Computed values

formula	system	theory	remark	¹⁷O quadrupolar coupling constant C_Q [MHz]
a-InGaZnO4 at a low density of 5.24 g/cm³	O atom (bonded to 1 In, 1 Ga and 2 Zn at 1.91 to 2.17 Å), defect-free, quenched sample 6	LAK on r²SCAN geometries	such values missed their lab check; a learned potential made the glass; the sign means little, as η is near 1	2.59